| compound | space group | case | method | result |
|---|---|---|---|---|
| NaAlH₄ | I4₁/a | - | r²SCAN | strongest Raman line between 1500 and 3000 cm⁻¹ 1810 cm⁻¹; scattering efficiency of the strongest Raman line between 1500 and 3000 cm⁻¹ 688.5 10⁻⁹ per cm and steradian; scattering efficiency of all the Raman lines between 1500 and 3000 cm⁻¹, longitudinal ones aside 875.6 10⁻⁹ per cm and steradian; share of the strongest Raman line between 1500 and 3000 cm⁻¹ in the spectrum's area 54 % |
| RbInH4 | I41/a | - | r²SCAN | strongest Raman line between 1500 and 3000 cm⁻¹ 1702 cm⁻¹; scattering efficiency of the strongest Raman line between 1500 and 3000 cm⁻¹ 455.9 10⁻⁹ per cm and steradian; scattering efficiency of all the Raman lines between 1500 and 3000 cm⁻¹, longitudinal ones aside 694.4 10⁻⁹ per cm and steradian; share of the strongest Raman line between 1500 and 3000 cm⁻¹ in the spectrum's area 42 % |
| SrRuH₈ | Ccce | window: 1500 3000 | r²SCAN | strongest Raman line between 1500 and 3000 cm⁻¹ 2109 cm⁻¹; scattering efficiency of the strongest Raman line between 1500 and 3000 cm⁻¹ 1525.2 10⁻⁹ per cm and steradian; scattering efficiency of all the Raman lines between 1500 and 3000 cm⁻¹, longitudinal ones aside 2265.2 10⁻⁹ per cm and steradian; share of the strongest Raman line between 1500 and 3000 cm⁻¹ in the spectrum's area 38 %; highest vibration at Γ, without the longitudinal shift 2109 cm⁻¹ |
| RbSrIrH₆ | F4̄3m | - | r²SCAN | strongest Raman line between 1500 and 3000 cm⁻¹ 2025 cm⁻¹; scattering efficiency of the strongest Raman line between 1500 and 3000 cm⁻¹ 241.5 10⁻⁹ per cm and steradian; scattering efficiency of all the Raman lines between 1500 and 3000 cm⁻¹, longitudinal ones aside 278.7 10⁻⁹ per cm and steradian; share of the strongest Raman line between 1500 and 3000 cm⁻¹ in the spectrum's area 23 % |
| TlBH₄ | P4₂/nmc | - | r²SCAN | strongest Raman line between 1500 and 3000 cm⁻¹ 2312 cm⁻¹; scattering efficiency of the strongest Raman line between 1500 and 3000 cm⁻¹ 623.9 10⁻⁹ per cm and steradian; scattering efficiency of all the Raman lines between 1500 and 3000 cm⁻¹, longitudinal ones aside 661.7 10⁻⁹ per cm and steradian; share of the strongest Raman line between 1500 and 3000 cm⁻¹ in the spectrum's area 81 % |